According to PBEsol (partly with r2SCAN force constants) + T-matrix and Boltzmann transport, a Ni atom occupying a Sn lattice site in rutile tin dioxide (N_defect = 1E+20 cm-3, zero defect charge) (remark: the same calculation in r2SCAN missed its lab check) has a lattice thermal conductivity at 300 K (perpendicular to c) of 27.8 W/(m K) and a lattice thermal conductivity at 300 K (along c) of 38.6 W/(m K).
According to r2SCAN + T-matrix and Boltzmann transport, a S atom occupying a N lattice site in wurtzite aluminum nitride [No. 186] (q = +1, defect density 1×10²⁰ cm⁻³, without phonon-carrier scattering, orientational average) (remark: this method missed its lab check on dopants that give free carriers; the defect's scattering is probably a little low) has a lattice thermal conductivity at 300 K (with only the defect's force-constant change) of 226 W/(m K).
According to PBEsol (partly with r2SCAN force constants) + T-matrix and Boltzmann transport, a substitutional Fe dopant in diamond cubic silicon (charge state -1, 1 unpaired electron, free-carrier scattering neglected) (remark: the same calculation in r2SCAN missed its lab check on dopants that give free carriers; leaves out scattering by the defect's spin or reorientation; rough, as its electronic state depends on the k-points) has a lattice thermal conductivity at 300 K (1e17 defects/cm³) of 128 W/(m K), a lattice thermal conductivity at 300 K (1e18 defects/cm³) of 117 W/(m K), a lattice thermal conductivity at 300 K (1e19 defects/cm³) of 87.1 W/(m K) and a lattice thermal conductivity at 300 K (1e20 defects/cm³) of 41.7 W/(m K).
At the PBEsol (partly with r2SCAN force constants) + T-matrix and Boltzmann transport level, W on B's site in BN [F-43m] (charge +1, 2 unpaired electrons, no free-carrier scattering, 1e20 defects/cm³) (remark: the same calculation in r2SCAN missed its lab check on dopants that give free carriers; leaves out scattering by the defect's spin or reorientation; from a small supercell, whose images affect the defect strongly) shows a lattice thermal conductivity at 300 K (with only the defect's mass change) of 323 W/(m K).
According to r2SCAN + T-matrix and Boltzmann transport, Gd on Si's site in 3C-SiC [F-43m] (charge -1, no free-carrier scattering, 1e20 defects/cm³) (remark: this method missed its lab check on dopants that give free carriers) has a lattice thermal conductivity at 300 K (with only the defect's mass change) of 188 W/(m K).
According to PBEsol (partly with r2SCAN force constants) + T-matrix and Boltzmann transport, Zr on Al's site in zinc-blende AlP [F-43m] (charge +1, no free-carrier scattering) (remark: the same calculation in r2SCAN missed its lab check on dopants that give free carriers; the defect's scattering is probably a little low; from a small supercell, whose images affect the defect strongly) has a lattice thermal conductivity at 300 K (1e17 defects/cm³) of 82.1 W/(m K), a lattice thermal conductivity at 300 K (1e18 defects/cm³) of 78.1 W/(m K), a lattice thermal conductivity at 300 K (1e19 defects/cm³) of 62.8 W/(m K), a lattice thermal conductivity at 300 K (1e20 defects/cm³) of 35.9 W/(m K) and a lattice thermal conductivity at 300 K (1e21 defects/cm³) of 13.2 W/(m K).
According to HSE06 (partly with r2SCAN force constants) + T-matrix and Boltzmann transport, a P atom occupying an In lattice site in indium gallium zinc oxide [No. 160] (ordered structure, charge state +2, phonon-carrier scattering neglected, directionally averaged) (remark: the same calculation in r2SCAN missed its lab check on dopants that give free carriers; the defect's scattering is probably a little low; the real, disordered material conducts heat much less well) has a lattice thermal conductivity at 300 K (1e17 defects/cm³) of 25.4 W/(m K), a lattice thermal conductivity at 300 K (1e18 defects/cm³) of 25.3 W/(m K), a lattice thermal conductivity at 300 K (1e19 defects/cm³) of 24.5 W/(m K), a lattice thermal conductivity at 300 K (1e20 defects/cm³) of 19.9 W/(m K) and a lattice thermal conductivity at 300 K (1e21 defects/cm³) of 11.0 W/(m K).
At the PBEsol (partly with r2SCAN force constants) + T-matrix and Boltzmann transport level, a Pt atom occupying a Si lattice site in beta-silicon nitride [No. 176] (off-centre Pt configuration, q = -4, n_def = 1 × 10^20 cm^-3, phonon–electron scattering omitted, directional avg.) (remark: the same calculation in r2SCAN missed its lab check on dopants that give free carriers; the defect's scattering is probably a little low; this method makes the pure crystal's conductivity far too high) shows a lattice thermal conductivity at 300 K (with only the defect's force-constant change) of 68.2 W/(m K).
At the HSE06 (partly with r2SCAN force constants) + T-matrix and Boltzmann transport level, Ti on Ga's site in zinc-blende GaAs [F-43m] (charge +1, no free-carrier scattering, 1e20 defects/cm³) (remark: the same calculation in r2SCAN missed its lab check on dopants that give free carriers; the defect's scattering is probably a little low; from a small supercell, whose images affect the defect strongly) shows a lattice thermal conductivity at 300 K (free paths limited by boundaries to 20 nm) of 5.96 W/(m K), a lattice thermal conductivity at 300 K (free paths limited by boundaries to 100 nm) of 12.0 W/(m K) and a lattice thermal conductivity at 300 K (free paths limited by boundaries to 1000 nm) of 20.7 W/(m K).
According to r2SCAN + T-matrix and Boltzmann transport, a Se atom occupying a Ge lattice site in zinc-blende GeSi (modeled as ordered, spin-1/2 defects of charge +1 at 1 × 10²⁶ m⁻³, scattering by free carriers omitted) (remark: this method missed its lab check on dopants that give free carriers; leaves out scattering by the defect's spin or reorientation; the real, disordered material conducts heat much less well) has a lattice thermal conductivity at 300 K (with only the defect's mass change) of 126 W/(m K) and a lattice thermal conductivity at 300 K (with only the defect's force-constant change) of 40.1 W/(m K).
At the PBEsol (partly with r2SCAN force constants) + T-matrix and Boltzmann transport level, a Ca atom occupying an Al lattice site in corundum (alumina) (q = -1, defect density 1×10²⁰ cm⁻³, without phonon-carrier scattering, orientational average) (remark: the same calculation in r2SCAN missed its lab check on dopants that give free carriers; the defect's scattering is probably a little low) shows a lattice thermal conductivity at 300 K (free paths limited by boundaries to 20 nm) of 10.8 W/(m K), a lattice thermal conductivity at 300 K (free paths limited by boundaries to 100 nm) of 17.0 W/(m K) and a lattice thermal conductivity at 300 K (free paths limited by boundaries to 1000 nm) of 24.8 W/(m K).
At the PBEsol (partly with r2SCAN force constants) + T-matrix and Boltzmann transport level, a Ca atom occupying an In lattice site in c-indium oxide (In position of site symmetry C2, defect charge -1, defect density 1E20/cm³, electron-phonon scattering not included) (remark: the same calculation in r2SCAN missed its lab check on dopants that give free carriers; the defect's scattering is probably a little low) shows a lattice thermal conductivity at 300 K (free paths limited by boundaries to 20 nm) of 3.48 W/(m K), a lattice thermal conductivity at 300 K (free paths limited by boundaries to 100 nm) of 5.83 W/(m K) and a lattice thermal conductivity at 300 K (free paths limited by boundaries to 1000 nm) of 9.80 W/(m K).